Calculated properties

Crystal; System; Theory; Remark; Result
clean (111) surface of copper; "reaction [C4H9S]* + Co(CO)3(NO) → [C4H9S]Co(CO)2(NO)* + CO at a full inhibitor layer of butanethiol (bound by BuSH → C4H9S* + ½ H2; 6.1 per nm²), slab cell with a surface area of 1.48 nm²"; r²SCAN+rVV10; "not checked against measurements; from a constrained structure, not a true saddle"; "apparent activation energy relative to the separated reactants 3.20 eV; activation energy from the adsorbed state 3.52 eV"
bare W(110); "reaction Si(OH)(OtBu)3 → Si(OtBu)3* + OH* (Si(OH)(OtBu)3 = tris(tert-butoxy)(hydroxy)silane) at a full inhibitor layer of aniline (bound by aniline → C6H6N* + ½ H2; 2.7 per nm²), 1.48 nm² cell"; rev-vdW-DF2//r²SCAN+rVV10; "not checked against measurements; from a constrained structure, not a true saddle"; "apparent activation energy relative to the separated reactants 0.84 eV; activation energy from the adsorbed state 1.79 eV; shift of the transition-state energy by the inhibitor, inhibited less uninhibited surface, each at its best site 2.35 eV"
bare Mo(110); "reaction [C12H28NSi]* + MoCl5 → Cl* + [C12H28NSi]MoCl4* at a full inhibitor layer of (dimethylamino)dimethyl(octyl)silane (bound by SiMe2(nOct)(NMe2) → SiC12H28N* + ½ H2; 2.6 per nm²), 1.54 nm² cell"; rev-vdW-DF2//r²SCAN+rVV10; "not checked against measurements; from a constrained structure, not a true saddle; the top may be a constrained point on the way into the layer"; apparent activation energy relative to the separated reactants -0.24 eV
amorphous WO3 with 4.1 OH per nm² (a model of tungsten's native oxide); "reaction O-H* + MoO2Cl2 → O-MoO2Cl* + HCl at a full inhibitor layer of butylphosphonic acid (bound by BuPO3H2 + OH* → PC4H10O3* + H2O; 1.4 per nm²), 1.46 nm² cell"; optB88-vdW//r²SCAN+rVV10; "not checked against measurements; an unconfirmed saddle; one patch of a glass that a learned potential made"; "apparent activation energy relative to the separated reactants -0.41 eV; activation energy from the adsorbed state 0.42 eV; shift of the transition-state energy by the inhibitor, inhibited less uninhibited surface, each at its best site -0.13 eV"
a-Al2O3 with an OH site density of 7.2 sites/nm²; reaction O-H* + SiH2Cl2 → O-SiH2Cl* + HCl, slab cell with a surface area of 1.11 nm²; r²SCAN+rVV10; "this method missed its lab check on barriers; a lower path may exist; an adduct forms first, over the path's highest saddle; one patch of a glass that a learned potential made; other bonds change too; the saddle covers only part of the step; the slab has a lower form"; transition-state energy (relative to the separated reactants, after an earlier step) -0.92 eV
O-covered TiN(111) (1 ML O in the sites the next N layer would occupy), 1/3 of the O carrying H; "reaction Ru(tmm)(CO)3 → Ru(tmm)(CO)2* + CO (Ru(tmm)(CO)3 = tricarbonyl(trimethylenemethane)ruthenium) at a full inhibitor layer of 3-hexyne (bound by hexyne + H* → C6H11*; 3.1 per nm²), less one molecule per cell,, slab cell with a surface area of 1.62 nm²"; rev-vdW-DF2//r²SCAN+rVV10; "not checked against measurements; a spectator ligand has slipped on or left its metal; from a constrained structure, not a true saddle; the true top may be higher"; "apparent activation energy relative to the separated reactants 2.73 eV; activation energy from the adsorbed state 3.13 eV; shift of the transition-state energy by the inhibitor, inhibited less uninhibited surface, each at its best site 1.53 eV"
wurtzite CoO(0001) with 5.7 bridging OH per nm² (a model of native cobalt oxide); "reaction O-H* + MoO2Cl2 → O-MoO2Cl* + HCl at a full inhibitor layer of aniline (bound by aniline + OH* → C6H6N* + H2O; 3.6 per nm²), less one molecule per cell,, slab cell with a surface area of 1.40 nm²"; optB88-vdW//r²SCAN+rVV10; "not checked against measurements; the reference layer relaxed to a lower form; this method nearly closes the oxide's gap"; "apparent activation energy relative to the separated reactants -1.00 eV; activation energy from the adsorbed state 1.19 eV; shift of the transition-state energy by the inhibitor, inhibited less uninhibited surface, each at its best site 0.43 eV; reaction energy from the separated reactants to the adsorbed products -1.24 eV; ΔE, separated reactants → separated products -0.70 eV"
amorphous HfO2 with 6.7 OH per nm²; "reaction O-H* + Hf(NO3)4 → O-Hf(NO3)3* + HNO3 at a full inhibitor layer of butanethiol (bound by BuSH + OH* → C4H9S* + H2O; 3.3 per nm²), less one molecule per cell,, 1.19 nm² cell"; HSE06-D3(BJ)//r²SCAN+rVV10; "not checked against measurements; a higher saddle may lie on the way; an unconfirmed saddle; one patch of a glass that a learned potential made"; "apparent activation energy relative to the separated reactants -1.25 eV; activation energy from the adsorbed state 0.38 eV; shift of the transition-state energy by the inhibitor, inhibited less uninhibited surface, each at its best site 0.24 eV"
methylated amorphous SiO2 as a model for SiOCH, with 2.8 Si–CH3 nm⁻² and 1.4 OH nm⁻²; "reaction O-[C3H9Si]* + TiI4 → O-TiI3* + [C3H9Si]I at a full inhibitor layer of (dimethylamino)trimethylsilane (bound by SiMe3(NMe2) + H* → SiC3H9* + C2H7N; 0.7 per nm²), slab cell with a surface area of 1.45 nm²"; HSE06-D3(BJ)//r²SCAN+rVV10; "not checked against measurements; one patch of a glass that a learned potential made; the slab may have a lower form"; "apparent activation energy relative to the separated reactants 1.28 eV; activation energy from the adsorbed state 2.23 eV; reaction energy from the separated reactants to the adsorbed products -0.89 eV; ΔE, separated reactants → separated products -0.26 eV"
Ru(0001) with a (2×2) overlayer of 0.25 ML O in hcp hollow sites; "reaction Ru(tmm)(CO)3 → C7H5O3Ru* + H* (by C-H scission, on the surface's metal atoms; Ru(tmm)(CO)3 = tricarbonyl(trimethylenemethane)ruthenium) at a full inhibitor layer of aniline (bound by aniline → C6H6N* + ½ H2; 4.0 per nm²), slab cell with a surface area of 1.76 nm²"; optB88-vdW//r²SCAN+rVV10; "not checked against measurements; an unconfirmed saddle; includes a rearrangement of the surface; the inhibitors move aside, over an unknown barrier"; "apparent activation energy relative to the separated reactants 1.46 eV; activation energy from the adsorbed state 2.09 eV; shift of the transition-state energy by the inhibitor, inhibited less uninhibited surface, each at its best site 2.82 eV"
bare cubic TaN(100), distorted; "reaction [C5H14NSi]* + Hf(NMe2)4 → NMe2* + [C5H14NSi]Hf(NMe2)3* (Hf(NMe2)4 = tetrakis(dimethylamido)hafnium) at a full inhibitor layer of (dimethylamino)trimethylsilane (bound by SiMe3(NMe2) → SiC5H14N* + ½ H2; 1.9 per nm²), 1.54 nm² cell"; rev-vdW-DF2//r²SCAN+rVV10; "not checked against measurements; from a constrained structure, not a true saddle; its electronic state is in doubt; the ideal slab's distortion is peculiar to this cell; the true top may be higher"; "apparent activation energy relative to the separated reactants 1.95 eV; activation energy from the adsorbed state 2.80 eV"
clean (0001) surface of cobalt; "reaction MoCl5 → MoCl5* (between the inhibitors) at a full inhibitor layer of ethanol (bound by EtOH → C2H5O* + ½ H2; 5.4 per nm²), slab cell with a surface area of 1.47 nm²"; optB88-vdW//r²SCAN+rVV10; "not checked against measurements; its electronic state is in doubt; the inhibitors move aside, over an unknown barrier; the top may be a constrained point on the way into the layer"; apparent activation energy relative to the separated reactants -1.24 eV
amorphous MoO3 with 4.1 OH per nm² (a model of molybdenum's native oxide); "reaction Ru(tmm)(CO)3 → Ru(tmm)(CO)2* + CO (Ru(tmm)(CO)3 = tricarbonyl(trimethylenemethane)ruthenium) at a full inhibitor layer of bis(dimethylamino)dimethylsilane (bound by SiMe2(NMe2)2 + H* → SiC4H12N* + C2H7N; 2.0 per nm²), less one molecule per cell,, 1.46 nm² cell"; HSE06-D3(BJ)//r²SCAN+rVV10; "not checked against measurements; an unconfirmed saddle; one patch of a glass that a learned potential made"; "apparent activation energy relative to the separated reactants 1.11 eV; activation energy from the adsorbed state 2.08 eV; shift of the transition-state energy by the inhibitor, inhibited less uninhibited surface, each at its best site 0.07 eV"
bare Pt(111); "reaction MoO2Cl2 → MoO2Cl* + Cl* at a full inhibitor layer of acetic acid (bound by AcOH → C2H3O2* + ½ H2; 7.2 per nm²), 1.67 nm² cell"; rev-vdW-DF2//r²SCAN+rVV10; "not checked against measurements; an inhibitor lifts off the surface, over an unknown barrier; from a constrained structure, not a true saddle; includes a rearrangement of the surface; the inhibitors move aside, over an unknown barrier; the top may be a constrained point on the way into the layer"; "apparent activation energy relative to the separated reactants 0.91 eV; shift of the transition-state energy by the inhibitor, inhibited less uninhibited surface, each at its best site 2.00 eV"